Computed values

Mg$_{6}$IrPd$_{2}$ (P-3m1), (10-10) slab, t$_{film}$ = 7.9 Å
functional: r2SCAN
surface energy γ: 1.17 J/m2